- Nb3Ru4In (space group R-3m): hybrid DFT (HSE06) average DOS within approximately ±0.2 eV of the Fermi level 0.664 states/eV per atom
- AlTi2BiO6 (space group I4mm): DFT (r2SCAN) average DOS within approximately ±0.2 eV of the Fermi level 0.222 states/eV per atom, spin polarization ratio near the Fermi energy 79.51 %, max. atomic spin moment m_s 0.835 μB
- A15 Nb3Si (space group Pm-3n), +2.4% [001] uniaxial strain: AM05 average DOS within approximately ±0.2 eV of the Fermi level 1.209 states/eV per atom
- V5Se2 (space group I4/mmm): vdW-DF3-opt1 average DOS within approximately ±0.2 eV of the Fermi level 0.997 states/eV per atom
- MoGa6 (space group Fm-3m): DFT (PBEsol) average DOS within approximately ±0.2 eV of the Fermi level 0.837 states/eV per atom
- LaV2Si2C (space group P4/mmm), +2.4% shear strain between [100] and [001]: vdW-DF3-opt1 average DOS within approximately ±0.2 eV of the Fermi level 0.613 states/eV per atom, elastic strain energy 3.084 meV atom⁻¹, shearing stress 2.692 GPa
- Ir7Co (space group Fm-3m): WC average DOS within approximately ±0.2 eV of the Fermi level 1.199 states/eV per atom, max. atomic spin moment m_s 0.000 μB
- ZrPtGe2 (space group P4/nmm): DFT (r2SCAN) average DOS within approximately ±0.2 eV of the Fermi level 0.490 states/eV per atom
- tetragonal molybdenum digermanide, +2.4% isotropic strain within the (100) plane: hybrid DFT (HSE06) average DOS within approximately ±0.2 eV of the Fermi level 0.103 states/eV per atom
- AgAuNiSn (space group P3m1), 2.5 GPa: HSEsol average DOS within approximately ±0.2 eV of the Fermi level 0.258 states/eV per atom, Fermi velocity averaged over the Fermi surface 5.819 10⁵ m/s
- MgSc2Ir (space group P4/mmm), +1% isotropic strain within the (110) plane: OFR2 average DOS within approximately ±0.2 eV of the Fermi level 0.570 states/eV per atom, Fermi velocity averaged over the Fermi surface 4.096 10⁵ m/s, elastic strain energy 1.055 meV atom⁻¹, average in-plane stress (tensile positive) 1.017 GPa
- B2 PtZr: DFT (PBEsol) average DOS within approximately ±0.2 eV of the Fermi level 1.025 states/eV per atom, Fermi velocity averaged over the Fermi surface 5.558 10⁵ m/s
- AuNi2InSn4 (space group P-3m1), -0.5% isotropic strain within the (11-20) plane: DFT (r2SCAN) average DOS within approximately ±0.2 eV of the Fermi level 0.392 states/eV per atom, elastic strain energy 0.478 meV atom⁻¹, average in-plane stress (tensile positive) -0.757 GPa
- Nb2CoMo6 (space group C2/m): DFT (PBEsol) average DOS within approximately ±0.2 eV of the Fermi level 0.895 states/eV per atom, spin polarization ratio near the Fermi energy 4.93 %, max. atomic spin moment m_s 1.251 μB
- SrAu3Pb (space group P4/nmm): r²SCAN+rVV10+SOC average DOS within approximately ±0.2 eV of the Fermi level 0.411 states/eV per atom
- Fe4CoIn2 (space group R-3m), uniaxially strained by +1.5% along [0001], zero transverse strain: DFT (PBEsol) average DOS within approximately ±0.2 eV of the Fermi level 0.666 states/eV per atom, spin polarization ratio near the Fermi energy -19.57 %, max. atomic spin moment m_s 2.446 μB, elastic strain energy 2.274 meV atom⁻¹, uniaxial tensile stress (negative in compression) 3.671 GPa
- C15 NbCo2, -2.4% [111] uniaxial strain: DFT (PBEsol) average DOS within approximately ±0.2 eV of the Fermi level 1.556 states/eV per atom, elastic strain energy 8.954 meV atom⁻¹, uniaxial tensile stress (negative in compression) -9.757 GPa
- PdOF3 (space group C2/m): DFT (LDA) average DOS within approximately ±0.2 eV of the Fermi level 0.872 states/eV per atom
- BaYRe4P4 (space group P4/mmm), 3 GPa: DFT (r2SCAN) average DOS within approximately ±0.2 eV of the Fermi level 0.496 states/eV per atom, Hill shear modulus 56.22 GPa, isotropic Young's modulus in the Voigt–Reuss–Hill (VRH) scheme 147.5 GPa, single-crystal elastic constant C11 295.1 GPa, single-crystal elastic constant C12 72.86 GPa, single-crystal elastic constant C13 83.10 GPa
- Ca2Ir3As4 (space group P4mm), +0.75% [001] uniaxial strain: DFT (PBEsol) (remark: doubtful) average DOS within approximately ±0.2 eV of the Fermi level 0.410 states/eV per atom
- ScZrBi (space group I4/mmm), -4.5% biaxial strain in the (110) plane: AM05 average DOS within approximately ±0.2 eV of the Fermi level 1.008 states/eV per atom
- RhCu2Al4 (space group Cmmm), +2% isotropic strain within the (001) plane: optB86b-vdW average DOS within approximately ±0.2 eV of the Fermi level 0.244 states/eV per atom
- Ru2PtPdNi4 (space group Pmm2): DFT (LDA) average DOS within approximately ±0.2 eV of the Fermi level 1.742 states/eV per atom
- Ti2Si (space group Cmcm): DFT (r2SCAN) average DOS within approximately ±0.2 eV of the Fermi level 0.877 states/eV per atom